DFT results

## InB2P3 (space group R3), under biaxial strain of +2% in the (11-20) plane, other dimensions fixed
PBE results
directionally averaged hole effective mass (harmonic mean): 0.356 m₀
energy difference ΔE with respect to the unstrained lattice: 7.860 meV atom⁻¹
mean biaxial stress (tension positive): 3.829 GPa

## KBaSnNbO6 (space group F-43m)
PBEsol results
calculated Eg: 3.2 eV

## BeCd2ZnSe4 (space group Pm)
MACE-MPA-0 (machine-learned potential) results
incompressibility: 52 GPa

## ordered CaZr0.5Ti0.5O3 (space group I4/m)
HSE06 results
calculated Eg: 4.4 eV

## molybdenum disulfide, 2D slab
PET-OMat-S (machine-learned potential) results
remark: without LO-TO splitting
highest Γ-point phonon frequency: 460 1/cm

## AgSbF2Br2 (space group Pmn21)
LDA results
remark: doubtful: it includes the strain energy of another functional's geometry
enthalpy of formation: -1.4 eV/atom

## RbMgBO3 (space group P63/mmc)
LDA results
directionally averaged hole effective mass (harmonic mean): 1.354 m₀

## ordered W0.5Mo0.5O3 (space group P4mm)
PBE results
remark: without LO-TO splitting
highest Γ-point phonon frequency: 986 1/cm